Q: What does HSEsol give for a Pt2Cu5Ge(100) slab [Pbam] (5.2-Å-thick slab) (remark: doubtful)?
A: The density of states within about 0.2 eV of the Fermi level is 0.268 states/eV per atom.

Task: estimate the HSEsol result for a CaLa2Cu2O6(101) slab [I4/mmm] (7.4-Å-thick slab).
Answer: computed band gap 0.00 eV

Q: What does r²SCAN give for a (10-10) film of La3Pt2NiSn3 (about 13 Å thick (on the ordered crystal's own axes))?
A: The density of states within about 0.2 eV of the Fermi level is 0.471 states/eV per atom.

Task: estimate the rev-vdW-DF2 result for Ta4W5Mo [P4/mmm].
Answer: density of states within about 0.4 eV of the Fermi level 0.588 states/eV per atom

Q: What does r2SCAN+D3(BJ)-ATM give for Cd9SnSe8 [R3m] (two solute atoms far from each other) (remark: doubtful: it includes the strain energy of another functional's geometry)?
A: The interaction energy of the pair (negative for attraction) is -0.212 eV.

Q: What does r²SCAN give for a neutral Pd vacancy in PtPdNi2 [P4/mmm] (32-atom cell) (remark: doubtful)?
A: The net spin moment of the cell is 18.79 μB.

Task: estimate the HSE06 result for the point defect F_i^0 in LaCoN3 [C2/m] (30-atom simulation cell, with respect to the elemental phases) (remark: doubtful: it includes the strain energy of another functional's geometry).
Answer: formation energy -3.88 eV

Task: estimate the SOGGA result for a NbRhNi2(100) slab [Pmmn] (8.5-Å-thick slab).
Answer: computed band gap 0.00 eV